Computed values

GePd<sub>3</sub> (#221), on the lattice of Pd3Sn
functional: revTPSS
calculated band gap: 0.00 eV

SnGe3Si6 (R3m), +1.2% biaxial strain in the (0001) plane
functional: GFN1-xTB (tight binding)
remark: doubtful: the gap is so narrow that the bands may be crossed or inverted
calculated band gap: 0.06 eV